Relaxed structures from a DFT study of the reaction SiH4* → SiH3* + H* on Si-terminated TaSi2(10-12) precovered with 19.6 F per nm²

They can include metastable forms and reference structures, such as a clean host or a free molecule. Learned potentials proposed many of the starting structures, and made any amorphous part.

A slab (F30Si60Ta27), relaxed in rev-vdW-DF2 with the first 45 atoms held:
117
Lattice="14.3049 0 0 -4.6427 10.6756 0 0 0 27.5" pbc="T T F"
Si 10.787 1.638 6
Si 6.519 2.264 6.038
Si -0.298 5.197 6
Si 9.74 5.822 6.038
Si 2.923 8.755 6
Si -1.344 9.381 6.038
Si 13.721 0.529 6.488
Si 2.636 4.087 6.488
Si 5.857 7.646 6.488
Ta 8.317 0.564 6.88
Si 4.068 1.101 6.86
Ta 11.538 4.123 6.88
Si 7.289 4.66 6.86
Ta 0.454 7.681 6.88
Si 10.509 8.218 6.86
Ta 0.257 3.004 7.31
Ta 3.478 6.563 7.31
Ta 6.698 10.121 7.31
Ta 1.67 0.107 7.74
Ta 4.891 3.665 7.74
Ta 8.112 7.224 7.74
Si 9.069 3.049 7.759
Si -2.015 6.607 7.759
Si 1.205 10.166 7.759
Si 12.182 1.921 8.132
Si 1.098 5.48 8.132
Si 4.319 9.038 8.132
Si 6.761 2.045 8.581
Si 2.493 2.671 8.62
Si 9.981 5.604 8.581
Si 5.714 6.229 8.62
Si -1.103 9.162 8.581
Si 8.935 9.788 8.62
Si 9.695 0.936 9.069
Si -1.389 4.494 9.069
Si 1.831 8.053 9.069
Si 0.042 1.508 9.442
Si 3.263 5.067 9.442
Si 6.483 8.625 9.442
Ta 4.291 0.971 9.461
Ta 7.512 4.53 9.461
Ta 10.733 8.088 9.461
Ta 10.536 3.411 9.891
Ta -0.548 6.97 9.891
Ta 2.672 10.528 9.891
Ta 11.917 0.538 10.303
Ta 4.074 7.624 10.284
Si 5.054 3.408 10.41
Ta 0.852 4.092 10.354
Si 8.27 6.977 10.408
Si -2.801 10.537 10.397
Si 8.21 2.312 10.69
Si 11.404 5.898 10.669
Si 0.318 9.44 10.682
Si 9.182 9.48 11.149
Si 2.732 2.371 11.225
Si 5.955 5.925 11.185
Si 12.789 3.13 11.27
Si 1.698 6.649 11.291
Si 4.897 10.188 11.281
Si 5.725 1.274 11.607
Si 8.907 4.856 11.592
Si -2.155 8.419 11.614
Ta 0.184 1.312 12.061
Si 10.272 2.005 12.065
Si -0.909 5.645 12.097
Si 2.325 9.214 12.127
Ta 3.435 4.851 12.175
Ta 6.644 8.415 12.169
Ta 3.486 0.146 12.449
Ta 6.701 3.697 12.431
Ta 9.918 7.265 12.446
Si 12.384 0 12.793
Ta 11.094 4.577 12.839
Si 4.458 7.149 12.844
Ta 7.954 0.995 12.884
Ta 0.069 8.098 12.884
Si 1.361 3.467 13.11
F 3.419 8.216 13.7
F 0.206 4.354 13.948
F 4.007 1.548 14.048
F 6.978 5.19 14.005
F 10.194 8.794 13.962
Si 7.281 6.87 14.108
Si -3.832 10.496 14.056
Si 13.283 2.248 14.186
Si 4.117 3.259 14.201
F 5.831 3.062 14.277
F 8.944 6.651 14.332
F -2.177 10.276 14.349
F 11.962 1.161 14.385
F 12.179 3.517 14.363
F 1.268 6.911 14.383
F 4.729 10.628 14.358
F 1.986 2.735 14.502
F 9.704 4.131 14.54
F 6.648 0.448 14.637
Si 2.497 5.751 14.595
F -1.308 7.697 14.597
Si 5.774 9.312 14.598
Si 8.78 2.737 14.935
Si -2.381 6.401 14.893
Si 0.95 9.803 14.942
F 3.671 6.411 15.458
F 6.962 9.791 15.563
F -4.326 10.592 15.565
F -0.475 2.342 15.668
F 6.898 6.975 15.652
F 4.86 8.597 15.682
F 4.023 3.473 15.775
F 1.761 4.965 15.772
F -1.419 5.513 15.803
F 9.864 2.013 15.861
F 10.961 7.111 15.95
F 1.916 8.952 15.885
F 7.782 3.4 15.993
F -0.052 10.494 15.977
